{"compound": "ferroelectric Sn2P2S6", "method": "HSEsol", "E_form [eV per atom]": -0.40}
{"compound": "InI", "space_group": "Cmcm", "measured": "formation enthalpy = -116.3 kJ/mol (298 K)", "method": "DFT-PBEsol", "E_form [eV per atom]": -0.43}
{"compound": "α-Sb2Te3", "measured": "formation enthalpy = -56.49 kJ/mol, or -0.1171 eV/atom (273 K, metal solution calorimetry)", "method": "DFT (LDA)", "E_form [eV per atom]": -0.12}
{"compound": "Mn5Si3-type Zr5Si3", "space_group": "P63/mcm", "measured": "formation enthalpy = -0.7464 eV/atom (hexagonal)", "method": "vdW-DF3-opt2", "E_form [eV per atom]": -0.84}